DFT results

[LAK on r²SCAN geometries] am-InGaZnO4, Zn atom (bonded to 5 O; 3.95 Å from the defect) at interstitial H (charge -1; as a hydroxyl; nearest metals Ga at 2.7 Å, In at 2.8 Å, In at 2.8 Å, Zn at 2.9 Å and In at 2.9 Å) (remark: such values missed their lab check; a learned potential made the glass; it may ionize in a larger cell; metals trap two of the electrons, and in HSE06 such forms are almost never as stable as charge +1): ⁶⁷Zn quadrupolar coupling constant C_Q = 20.6 MHz